Calculated properties

Formula, Symmetry, Method, Result
orthorhombic PtRh2Cd, Cmmm, HSE06, lowest Γ-point phonon frequency excluding acoustic modes (imaginary reported as negative) 71.26 cm-1
trigonal Sr2TeCl2, P-3m1, r2SCAN+rVV10, V/N 31.6 A^3/atom